Simulation summary

Within HSE06+D3(BJ), trigonal GeInTe3 (P-31m) is found to have an elastic modulus C33 of 42.38 GPa, an elastic modulus C44 of 13.91 GPa and a Poisson's ratio (Voigt–Reuss–Hill average) of 0.257.
tetragonal CaGa3Mg (I-4m2) was studied in PBEsol, where its elastic modulus C33 equals 122.1 GPa, its elastic modulus C44 equals 41.88 GPa, its direction-averaged ω_p equals 4.721 eV, its ħω_p,ab equals 5.161 eV, its intraband plasma energy for polarisation parallel to the c axis equals 3.686 eV and its bulk resistivity × MFP, directional mean equals 19.31 10⁻¹⁶ Ω m².
tetragonal C2CrMoTaV (P4mm) was studied in HSEsol, where its elastic modulus C33 equals 579.6 GPa, its elastic modulus C44 equals 164.0 GPa, its Poisson's ratio (Voigt–Reuss–Hill average) equals 0.241, its aggregate compressional wave velocity V_P equals 7.502 km/s, its polycrystalline shear wave velocity equals 4.382 km/s and its θ_D from the mean sound velocity equals 649.4 K.
Within PBEsol, trigonal Al4Cu2IrRu (P3m1) is found to have an elastic modulus C33 of 273.9 GPa, an elastic modulus C44 of 47.41 GPa, a Poisson's ratio (Voigt–Reuss–Hill average) of 0.361, an aggregate compressional wave velocity V_P of 5.385 km/s, a polycrystalline shear wave velocity of 2.514 km/s and a θ_D from the mean sound velocity of 346.9 K.